DFT results

1. KNaZnCdSbAs (space group P3m1): evGW@r2SCAN threshold energy for strong absorption (10 per micrometer) 1.771 eV, reflectance (589 nm) 29.70 %, index of refraction at 589 nm 3.280, optical constant k at λ = 589 nm 0.587, index of refraction at 193 nm 1.200, optical constant k at λ = 193 nm 1.462
2. trigonal LuYN2 (space group P-3m1), at a pressure of 12 GPa: HSE06 threshold energy for strong absorption (10 per micrometer) 1.607 eV, reflectance (589 nm) 28.73 %, index of refraction at 589 nm 2.958, index of refraction at 193 nm 2.381, optical constant k at λ = 193 nm 0.817
3. SrZrTeO6 (space group P312): HSE06 threshold energy for strong absorption (10 per micrometer) 5.830 eV, reflectance (589 nm) 8.136 %, index of refraction at 589 nm 1.798, optical constant k at λ = 589 nm 0.000, index of refraction at 193 nm 1.965, optical constant k at λ = 193 nm 0.451
4. montroydite (HgO) (space group Pnma), -1.6% uniaxial strain along [010]: rev-vdW-DF2 threshold energy for strong absorption (10 per micrometer) 2.437 eV, reflectance (589 nm) 24.03 %, index of refraction at 589 nm 2.898, optical constant k at λ = 589 nm 0.251, index of refraction at 193 nm 2.023, optical constant k at λ = 193 nm 1.232; vs experiment: unstrained HgO (montroydite, Pnma): refractive index 2.5 (at 589 nm)